We ran DFT-PBEsol on CsRbAgBi [P21/m] and found that its cell volume per atom is 40.1 Å3/atom.